Computed values

OFR2 gives SnIn<sub>9</sub>Au<sub>5</sub> (No. 8) a density of electronic states g(E) within roughly 0.4 eV on either side of the Fermi level of 0.335 states/eV per atom.
DFT (PBEsol) gives a neutral Pd vacancy in PtPd (P-6m2) (36-atom cell) a density of electronic states g(E) within roughly 0.4 eV on either side of the Fermi level of 1.668 states/eV per atom.
mBEEF gives TiFeP (P-62m) a density of electronic states g(E) within roughly 0.4 eV on either side of the Fermi level of 0.616 states/eV per atom.
HSE06 hybrid DFT predicts that an Ag atom occupying a Fe lattice site (AgFe) in FeCo<sub>2</sub>Si (No. 225) (sublattice concentration 1/8) has a density of electronic states g(E) within roughly 0.4 eV on either side of the Fermi level of 0.231 states/eV per atom, a spin polarization near the Fermi level of 1.09 %, a net spin magnetic moment per cell of 43.08 Bohr magnetons and a highest spin moment of any atom of 3.293 Bohr magnetons.